First-principles data

## (0001)-oriented eitelite Na2Mg(CO3)2 surface
r2SCAN results
ionization potential: 4.97 eV

## (101)-oriented BaZnSb2 surface (P4/nmm)
r²SCAN+rVV10 results
ionization potential: 4.31 eV